DFT results

r²SCAN+rVV10 run on HfCp(NMe2)3 adsorbed on bare RuAl(110), coverage 1.00 per nm², reacted: split into HfC11H22N3 (on Al and Ru) and H (on Ru), 4 Hf-C and 1 C-H bonds opened (remark: this method missed its lab check; other products may be lower) finished: reactive adsorption energy from the gas (negative if exothermic) = -3.31 eV